DFT results

| Compound | Symmetry | System | Theory | Result |
|---|---|---|---|---|
| Ta₃NbV₂N₆ | P321 | biaxially strained by +0.8% in the (0001) plane | DFT-PBEsol | E(ε) − E(0) 2.781 meV/atom; mean in-plane stress σ∥ (positive = tensile) 5.378 GPa |
| α-cristobalite SiO₂ | P4₁2₁2 | -2% [110] uniaxial strain | non-SCC DFTB (tight binding) | E(ε) − E(0) 1.026 meV/atom; uniaxial stress (tension positive) -1.207 GPa |
| stannite Cu2MnSnSe4 | I-42m | +3.6% shear strain between [001] and [100] | SevenNet-0 (machine-learned potential) | E(ε) − E(0) 1.747 meV/atom; shear stress 0.639 GPa |
| WSSe | - | two-dimensional crystal, strained -1.5% along both in-plane axes | Stillinger-Weber (force field) | E(ε) − E(0) 6.515 meV/atom; avg. in-plane σ2D (tension > 0) -2.417 N/m |